Computed values

Calculations on a neutral interstitial H atom in CaPdSeO6 in #149 (supercell of 27 atoms) with MN15-L yield a total magnetization of the cell of 1 μB and a maximum local spin moment of 0.625 μB. Calculations on a neutral In vacancy defect (next to 4 P) in In4NP3 in #38 (supercell of 32 atoms) with TM (remark: doubtful: the moment doesn't fit the electron count, so bands are partly filled on this k-mesh) yield a total magnetization of the cell of 0.762 μB and a maximum local spin moment of 0.120 μB. Calculations on K substituting for Sc in wolframite-type ScNbO4 in P2/c (1 in 8) with r2SCAN yield a total magnetization of the cell of 2 μB and a maximum local spin moment of 0.491 μB. Calculations on O-site Br (site 2 of 4) in SrTa2O6 in #62 (1 of 24 replaced) with DD-r²SCANH yield a total magnetization of the cell of 1 μB and a maximum local spin moment of 0.179 μB. With r2SCAN, we obtain for Cu-site Ag in Zn-kapellasite (H6Cu3ZnO6Cl2) (1 of 6 replaced) (remark: doubtful) a total magnetization of the cell of 6 μB. Calculations on Ge-site B in tetragonal GeO2 (with 6.25% boron) with PBEsol (remark: doubtful: the moment doesn't fit the electron count, so bands are partly filled on this k-mesh) yield a total magnetization of the cell of 0.680 μB and a maximum local spin moment of 0.132 μB. With r2SCAN, we obtain for Se-site Sb in Mg2ZnSSe2 in #36 (1 of 16 replaced) a total magnetization of the cell of 1 μB and a maximum local spin moment of 0.292 μB. With r2SCAN, we obtain for Se-site Sb in ordered BeSe0.5Te0.5 in #115 (1 of 16 replaced) a total magnetization of the cell of 1 μB and a maximum local spin moment of 0.202 μB. Calculations on Sn-site Bi in orthorhombic CaSnO3 (1 of 8 replaced) with LDA yield a total magnetization of the cell of 0.927 μB and a maximum local spin moment of 0.161 μB. Calculations on Sn-site Bi in Cu2CdSnS2Se2 in #42 (1 of 4 replaced) with PBEsol (remark: doubtful) yield a total magnetization of the cell of 0.275 μB and a maximum local spin moment of 0.029 μB. With HSE06, we obtain for Al-site Sn (site 2 of 2) in InAl2N3 in #146 (1 of 8 replaced) (remark: doubtful) a total magnetization of the cell of 0.500 μB and a maximum local spin moment of 0.110 μB. Calculations on W-site Ru in tetragonal BaWO4 (with 10% ruthenium) with TASK yield a total magnetization of the cell of 2 μB and a maximum local spin moment of 1.146 μB. Calculations on Al substituting for Fe (15-fold site) in Fe5Si3 in P63/mcm (1 in 20) with EV93 (remark: doubtful) yield a total magnetization of the cell of 29.25 μB. Calculations on P-site Au in Mg2PN3 in #36 (with 25% gold) with WC yield a total magnetization of the cell of 1.979 μB and a maximum local spin moment of 0.455 μB. Calculations on Sb substituting for Pb in Mg2PbMnO6 in R3 (1 in 4) with PBEsol (remark: doubtful: the moment doesn't fit the electron count, so bands are partly filled on this k-mesh) yield a total magnetization of the cell of 11.65 μB and a maximum local spin moment of 2.485 μB. With LAK, we obtain for a neutral interstitial H atom in SrPtO3 in #63 (supercell of 30 atoms) a total magnetization of the cell of 1 μB and a maximum local spin moment of 0.333 μB.